Calculated properties

Q: What does HSE give for orthorhombic Ti2Ni(110) (space group Cmcm) (8.5 Å film)?
A: The calculated band-gap energy is 0.00 eV.

Task: estimate the r²SCAN result for the (010) surface of Lu2Si2O7 (space group P21/c) (10.6 Å film).
Answer: ionization potential (IP) 6.99 eV